{"compound": "SiH2(NH2)-H + H2O2 in water, oxidation at the Si-H bond (cluster model of hydrogen-rich nitride or polysilazane)", "system": "with 3 extra water molecules treated explicitly, 1 mol L⁻¹ etchant, oxidation via a multistep mechanism", "method": "ωB97M-V/SMD//B3LYP-D4", "remark": "this method missed its lab check; no saddle was found, so a constrained structure stands in for it", "ΔE‡_el (separated reactants → TS1, Si-O bond formation) [kJ mol⁻¹]": 21.0}
{"compound": "aqueous cleavage of the Ti-N bond of Ti(NH2)3-NHTi(NH2)3 (a cluster model of a nitrogen-rich nitride of Ti) by H2O2 (keeping its O-O bond)", "system": "3 additional explicit water molecules, 1 M etchant, pathway in which the metal first binds the incoming group", "method": "ωB97M-V/SMD//B3LYP-D4", "remark": "this method missed its lab check; includes the metal's uptake of water; the metal may hold too few waters; forms with a further bridge, which can be much lower, were left out", "ΔE‡_el (separated reactants → TS1, Ti-O bond formation) [kJ mol⁻¹]": -453.1, "electronic energy at the third saddle point (forming Ti···O bond) with the separated reactants taken as zero [kJ mol⁻¹]": -505.3}
{"compound": "the aqueous cleavage of the Sn-N bond of Sn(OH)3-NHSn(OH)3 (a cluster model of the oxidised surface of a nitride of Sn) by F⁻", "system": "3 further explicit waters, etchant at 1 mol/L, a path on which the metal first binds the new group", "method": "ωB97M-V/SMD//B3LYP-D4", "remark": "this method missed its lab check; includes the metal's uptake of water; the metal may hold too few waters; forms with a further bridge, which can be much lower, were left out", "electronic energy of the first transition structure (Sn–F formation accompanied by H transfer) measured from the reactants at infinite separation [kJ mol⁻¹]": -162.9}
{"compound": "GeF3-OSi(OH)3 + HF2⁻ reaction in water (Ge–O bond breaking, Ge silicate cluster model)", "system": "microsolvated by 3 extra waters, 1 mol/L etchant, associative route", "method": "ωB97M-V/SMD//B3LYP-D4", "remark": "this method missed its lab check; no saddle was found, so a constrained structure stands in for it", "electronic energy of the first transition structure (Ge–F formation accompanied by H transfer) measured from the reactants at infinite separation [kJ mol⁻¹]": -62.1}
{"compound": "HF2⁻-induced cleavage of the Si-C bond of SiF3-CH2NH2 in water (cluster model of an as-deposited or plasma-treated low-k film)", "system": "microsolvated by 3 extra waters, 1 mol/L etchant, associative route", "method": "ωB97M-V/SMD//B3LYP-D4", "remark": "this method missed its lab check; no saddle was found, so a constrained structure stands in for it", "ΔE‡_el (separated reactants → TS1, Si-F bond formation) [kJ mol⁻¹]": -47.3}
{"compound": "the aqueous cleavage of the Ta-N bond of TaO(OH)2-NHTaO(OH)2 (a cluster model of the oxidised surface of a nitride of Ta) by HO2⁻ (keeping its O-O bond)", "system": "3 further explicit waters, etchant at 1 mol/L, a path on which the metal first binds the new group", "method": "ωB97M-V/SMD//B3LYP-D4", "remark": "this method missed its lab check; includes the metal's uptake of water; the metal may hold too few waters; forms with a further bridge, which can be much lower, were left out", "ΔE‡_el (separated reactants → TS1, Ta-O bond formation) [kJ mol⁻¹]": -234.6, "relative electronic energy of IM1 with the bond uncleaved and a new non-water group on the metal center (separated reactants as zero) [kJ mol⁻¹]": -254.3, "electronic energy of TS2 (H transfer) relative to the separated reactants [kJ mol⁻¹]": -242.2, "electronic energy, with respect to the isolated reactants, of the second intermediate with the bond unbroken and a new group other than H2O bound to the metal centre [kJ mol⁻¹]": -272.8, "ΔE_el of the H-transfer transition state TS3 vs. separated reactants [kJ mol⁻¹]": -272.2}